## C1 Nb2 Si1 (space group Pmmn, #59)
DFT (PBE) results
calculated density: 6.566 g/cm³
average distance from each atom to its closest neighbor: 2.251 Å
lattice constant a: 3.127 Å
lattice parameter b: 4.779 Å
c: 7.647 Å
avg. 1NN shell distance (Nb site): 2.382 Å

## iron monosulfide (FeS) (space group P4/nmm, #129)
rev-vdW-DF2 results
calculated density: 4.607 g/cm³
average distance from each atom to its closest neighbor: 2.165 Å
lattice constant a: 3.571 Å
c: 4.969 Å
average distance from the S site to its 4 nearest neighbors: 2.165 Å
lab value: density = 4.3 g/cm³ (mackinawite, natural mineral, minor Ni, calculated from X-ray cell), a = 3.675, c = 5.03 Å (mackinawite, sulfur-deficient FeS1-x, x 0.04-0.07)